DFT results

Task: estimate the HSE06 result for the neutral lanthanum self-interstitial (La_i) in La4Ge3 (I-43d, No. 220) (periodic cell with 28 atoms) (remark: doubtful).
Answer: N(E) within ~0.4 eV of EF 0.451 states/eV per atom

Q: What does PBEsol give for Y2Mg3SiGe (P-1, No. 2)?
A: The N(E) within ~0.4 eV of EF is 0.490 states/eV per atom and the energy relative to the composition-weighted average of Y2Mg3Si2 and Y2Mg3Ge2 in their C2/m forms is 2.397 meV atom⁻¹.

Task: estimate the PBEsol result for Y3Ni8Ga (Cm, No. 8) (remark: doubtful: it relaxed to a cell whose proportions differ from the given one's by over 8%).
Answer: N(E) within ~0.4 eV of EF 0.767 states/eV per atom

Q: What does PBEsol give for Ta2Mn2NbNi (C2/m, No. 12)?
A: The N(E) within ~0.4 eV of EF is 1.117 states/eV per atom and the energy relative to the composition-weighted average of Ta2Nb3Ni and Ta2Mn3Ni in their R-3m forms is 39.78 meV atom⁻¹.

Q: What does PBEsol give for La2Pt3AgSn4 (P-4m2)?
A: The N(E) within ~0.4 eV of EF is 0.465 states/eV per atom.

Q: What does r2SCAN+rVV10 give for a neutral Nb vacancy (site 1 of 2) in Nb3CN2 (R32) (48-atom cell)?
A: The N(E) within ~0.4 eV of EF is 0.355 states/eV per atom.

Task: estimate the PBEsol result for ordered Ta0.5Nb0.5Ru3 (I4/mmm, No. 139).
Answer: N(E) within ~0.4 eV of EF 1.107 states/eV per atom

Task: estimate the PBEsol result for ZrTeSe (Cm, No. 8).
Answer: N(E) within ~0.4 eV of EF 0.341 states/eV per atom, Hill shear modulus 36.86 GPa, E_Hill 94.75 GPa, energy relative to the composition-weighted average of ZrTe2 and ZrSe2 in their C2/m forms 30.16 meV atom⁻¹, Poisson's ratio (Voigt–Reuss–Hill average) 0.285 and longitudinal sound velocity vl (polycrystalline) 4.166 km s⁻¹